First-principles data

Task: estimate the LDA result for Zn substituting for Bi (Zn_Bi) in monoclinic BiBa2SbO6 (1 in 4).
Answer: calculated max. energy gap near E_F 1.786 eV and calculated ε(lowest unoccupied) − ε(highest occupied) 0.000 eV

Task: estimate the MEAM (force field) result for NiCo2 (I41/amd).
Answer: mean atomic volume 11.0 A^3/atom

Q: What does r2SCAN give for a neutral Sr interstitial (Sr_i) in PdPt8CaSr2 (C2/m) (36-atom cell)?
A: The density of electronic states g(E) within roughly 0.4 eV on either side of the Fermi level is 0.557 states/eV per atom.

Task: estimate the r2SCAN result for the (100) surface of GaAl4As2Sb3 (I-4m2) (6.3 Å film).
Answer: electron affinity (EA) 4.87 eV

Task: estimate the LDA result for the (010) surface of Sn5In (Cmmm) (14.4 Å film) (remark: doubtful).
Answer: work function 4.24 eV

Q: What does rev-vdW-DF2 give for the (001) surface of Pt3La3P2 (Cmcm) (7.7 Å film) (remark: doubtful: it includes the strain energy of another functional's geometry)?
A: The specific surface energy is 1.38 J/m².

Q: What does vdW-DF2 give for Cd5HgSe6 (P31m)?
A: The mean atomic volume is 31.7 A^3/atom.

Task: estimate the r2SCAN result for Au2AlGaGe2Se8 (C2) (remark: doubtful).
Answer: harmonic mean of the directional hole effective masses 0.299 m₀

Task: estimate the HSE06 result for In substituting for Hg in HgGa2S2Se2 (P1) (1 in 5).
Answer: calculated max. energy gap near E_F 1.968 eV and calculated ε(lowest unoccupied) − ε(highest occupied) 0.000 eV

Experimentally, undoped Ag2ZnSiS4 (Pc) has an optical gap of 3.28 eV.
Q: What does r2SCAN+D3(BJ)-ATM give for Sb substituting for S (site 2 of 4) in Ag2ZnSiS4 (Pc) (1 in 16) (remark: doubtful)?
A: The calculated max. energy gap near E_F is 1.006 eV.

Q: What does r2SCAN give for neutral Ga on the B site (Ga_B) (site 2 of 5) in GaB5P6 (Cm) (24-atom cell)?
A: The average outward displacement of the defect's nearest neighbors is 0.208 Å and the maximum change in position of a host atom is 0.305 Å.

Q: What does PET-MAD-S 1.6+D3(BJ) (machine-learned potential) give for tetragonal TiSnO3?
A: The mean atomic volume is 13.1 A^3/atom.